Computed values

MgGa2GeO6 [R3, rhombohedral], on the lattice of MgGa2SnO6 | r2SCAN | average nearest-neighbor distance ⟨dNN⟩ 1.959 Å | average distance from the Ge site to its 6 nearest neighbors 1.946 Å
FeC6Ge2N6 [P-3, trigonal] | r2SCAN+rVV10 | average nearest-neighbor distance ⟨dNN⟩ 1.323 Å | shortest Fe–X distance (X in the first shell) 1.869 Å | maximum first-shell Fe–neighbour separation r_max 1.869 Å
Sr2Hf2ZrO8 [C2/m, monoclinic], on the lattice of Ba2Hf2ZrO8 | r2SCAN | average nearest-neighbor distance ⟨dNN⟩ 2.155 Å | average distance from the Sr site to its 6 nearest neighbors 2.653 Å
Zr3AlN [Cmcm, orthorhombic], +3% uniaxial strain along [010], other dimensions held | r2SCAN | average nearest-neighbor distance ⟨dNN⟩ 2.412 Å | shortest N–X distance (X in the first shell) 2.279 Å | maximum first-shell N–neighbour separation r_max 2.312 Å
Rb4MoS4 [P-43m, cubic], +1.2% shear strain between [110] and [001] | r2SCAN | average nearest-neighbor distance ⟨dNN⟩ 2.783 Å | shortest Mo–X distance (X in the first shell) 2.317 Å | maximum first-shell Mo–neighbour separation r_max 2.318 Å
MgCd4Zn3Se8 [P3m1, trigonal], on the lattice of MgCd4Zn3S8 | HSE06 | average nearest-neighbor distance ⟨dNN⟩ 2.439 Å | average distance from the Se site to its 4 nearest neighbors 2.468 Å
Ba2ZrO2Se2 [I4/mmm, tetragonal], on the lattice of Sr2ZrO2Se2 | HSE06 | average nearest-neighbor distance ⟨dNN⟩ 2.525 Å | average distance from the Ba site to its 9 nearest neighbors 3.032 Å
ordered Ta0.2Nb0.8 [C2/m, monoclinic], on the lattice of ZrNb4 | r2SCAN | average nearest-neighbor distance ⟨dNN⟩ 2.867 Å | average distance from the Ta site to its 14 nearest neighbors 3.091 Å